Computed values

[vdW-DF-cx] CoCuSn8 intermetallic (C222): E_f = -0.01 eV per atom